Q: What does DFT (PBEsol) give for KCuCl₂ (R-3m) (remark: without LO-TO splitting)?
A: The maximum zone-center phonon frequency (no LO-TO splitting) is 423 1/cm.

Q: What does DFT (r2SCAN) give for MgHg₂S₃ (Cmc2₁)?
A: The average electron effective mass is 0.15 m0.

Q: What does DFT (r2SCAN) give for CdZnTe₂ (Pmc2₁) (+4.5% shear strain between [100] and [001])?
A: The low-frequency dielectric constant is 10.

Task: estimate the DFT-LDA result for CsLuO₂ (P6₃/mmc).
Answer: formation energy per atom -3.0 eV per atom